DFT results

## Bi3Te2Se2 [C2/m]
HSE06 hybrid DFT results
average DOS within approximately ±0.4 eV of the Fermi level: 0.316 states/eV per atom
G_VRH: 9.15 GPa
Hill-averaged Young's modulus: 24.56 GPa
Poisson's ratio (Hill): 0.342

## Mn3Fe4Pd3Ni4 [P4mm], Cu incorporated on the Ni sublattice (site 4 of 4), 12.5% Cu doping
GGA-PBEsol results
average DOS within approximately ±0.4 eV of the Fermi level: 0.937 states/eV per atom
spin polarisation of the electronic states near the Fermi level: -41.07 %
total spin magnetic moment of the cell: 50.43 μ_B
maximum spin magnetic moment on a single atom: 3.674 μ_B

## Zr5SnSb2 [C2/c], In substituting for Sn, 1 in 4
HSE06 hybrid DFT results
average DOS within approximately ±0.4 eV of the Fermi level: 0.578 states/eV per atom

## Au8Cu [I4/mmm], neutral O interstitial, 27-atom cell
MVS results
average DOS within approximately ±0.4 eV of the Fermi level: 0.237 states/eV per atom

## Pd5Sn [R32]
HSE06 hybrid DFT results
average DOS within approximately ±0.4 eV of the Fermi level: 0.435 states/eV per atom

## Sr2Cu3ZnSn4 [C222], Bi incorporated on the Sn sublattice (site 1 of 3), 1 of 12 replaced
vdW-DF3-opt1 results
average DOS within approximately ±0.4 eV of the Fermi level: 0.364 states/eV per atom

## BaSr2Cu [R3m], Ca substituting for Sr (site 2 of 2), 1 in 14
HSE06 hybrid DFT results
average DOS within approximately ±0.4 eV of the Fermi level: 0.886 states/eV per atom

## WMoIrRh [Pmmm]
r2SCAN meta-GGA results
average DOS within approximately ±0.4 eV of the Fermi level: 0.515 states/eV per atom

## ScNbPd14 [P4/mmm], neutral Pd vacancy (site 5 of 5), 32-atom host supercell
GGA-PBEsol results
average DOS within approximately ±0.4 eV of the Fermi level: 0.971 states/eV per atom

## Hf2Mo3Ge4 [P21/c], As incorporated on the Ge sublattice (next to 1 Ge, 3 Hf and 5 Mo), 1 of 16 replaced
r2SCAN meta-GGA results
average DOS within approximately ±0.4 eV of the Fermi level: 0.592 states/eV per atom

## V4CrMn3 [P4/mmm], W incorporated on the Cr sublattice, 1 of 4 replaced
HSE06 hybrid DFT results
remark: doubtful: the average over energy may be far from the value at the Fermi level itself, and can even change the other way
average DOS within approximately ±0.4 eV of the Fermi level: 0.369 states/eV per atom

## WVS4 [P-3m1]
DFT-LDA results
average DOS within approximately ±0.4 eV of the Fermi level: 0.353 states/eV per atom
spin polarisation of the electronic states near the Fermi level: -9.37 %
maximum spin magnetic moment on a single atom: 0.530 μ_B

## PdCuIn4 [I422], neutral N interstitial, 24-atom host supercell
mBEEF results
remark: doubtful
average DOS within approximately ±0.4 eV of the Fermi level: 0.326 states/eV per atom

## Sr5Pt2Sn [Fmmm], Ni incorporated on the Pt sublattice, 1 of 8 replaced
HSE06 hybrid DFT results
average DOS within approximately ±0.4 eV of the Fermi level: 0.478 states/eV per atom

## Pd20Ag3Au [I4/mmm]
r2SCAN meta-GGA results
average DOS within approximately ±0.4 eV of the Fermi level: 1.342 states/eV per atom
mixing energy relative to Pd5Au and Pd5Ag in the P4/mmm structure: -3.331 meV per atom

## SrRh4P3 [P4/mmm], S substituting for P (4-fold site), 1 in 12
r²SCAN+SOC results
average DOS within approximately ±0.4 eV of the Fermi level: 0.366 states/eV per atom

## LaScGa2 [P4/mmm]
HISS results
average DOS within approximately ±0.4 eV of the Fermi level: 0.441 states/eV per atom
G_VRH: 39.60 GPa
Hill-averaged Young's modulus: 99.86 GPa
elastic tensor component C11: 90.54 GPa
elastic tensor component C12: 63.42 GPa
elastic tensor component C13: 48.73 GPa

## TaSn2S2Se4 [P3m1], Cl substituting for S (next to 3 Ta), 1 in 8
rVV10 results
remark: doubtful: the average over energy may be far from the value at the Fermi level itself, and can even change the other way
average DOS within approximately ±0.4 eV of the Fermi level: 0.271 states/eV per atom

## Sc3RhPd2Ga3 [P-62m]
GGA-PBEsol results
average DOS within approximately ±0.4 eV of the Fermi level: 0.626 states/eV per atom

## TaNb [Fd-3m]
HSE06 hybrid DFT results
average DOS within approximately ±0.4 eV of the Fermi level: 1.151 states/eV per atom

## TaNbMo2P4 [P3m1], Cl substituting for P (site 3 of 8), 4.17% Cl
r2SCAN meta-GGA results
average DOS within approximately ±0.4 eV of the Fermi level: 0.445 states/eV per atom

## PrNiZn [P-62m]
PBEsol+U results
average DOS within approximately ±0.4 eV of the Fermi level: 0.706 states/eV per atom
spin polarisation of the electronic states near the Fermi level: 3.81 %
maximum spin magnetic moment on a single atom: 1.949 μ_B

## Zr2Ir2CoNiAl2 [P-4m2], neutral Co vacancy, 32-atom host supercell
r2SCAN meta-GGA results
average DOS within approximately ±0.4 eV of the Fermi level: 0.461 states/eV per atom
spin polarisation of the electronic states near the Fermi level: 21.16 %
maximum spin magnetic moment on a single atom: 1.476 μ_B

## MnGaGe [P4/nmm], Ti substituting for Ga, 1 in 8
r²SCAN+rVV10 results
remark: doubtful
average DOS within approximately ±0.4 eV of the Fermi level: 0.463 states/eV per atom
spin polarisation of the electronic states near the Fermi level: -20.29 %
total spin magnetic moment of the cell: 23.53 μ_B
maximum spin magnetic moment on a single atom: 3.429 μ_B